Y2RhSi2 (yttrium rhodium silicide) (C2/m); WC; density of states within about 0.2 eV of the Fermi energy 0.671 states/eV per atom
ErSeI (Pmmn), two-dimensional (2D) nanosheet, 1-layer slab; rVV10 (remark: not the ground state); largest atomic spin magnetic moment 2.778 Bohr magnetons; density of states within about 0.2 eV of the Fermi energy 1.352 states/eV per atom; electron spin polarization in an energy window around EF -88.21 %
NbZn2Ga intermetallic (P4/mmm), neutral Nb_Ga, supercell size: 32 atoms, reference: pure elements; hybrid DFT (HSE06) (remark: doubtful: it includes the strain energy of another functional's geometry); E_form 1.92 eV
U2Ni2Sn intermetallic (P4/mbm), (100) slab, 10.0 Å thick; DFT (PBEsol); magnetization M 0.39 Bohr magnetons per atom